Compound & Space group & Method & Result \\
\hline
orthorhombic NaP (sodium monophosphide) & No. 19 & r2SCAN & CBM effective mass 0.50 m_0 \\
rhombohedral Ge$_{6}$Si & No. 148 & r²SCAN+rVV10 & ΔH$_{f}$ 0.00 eV/atom \\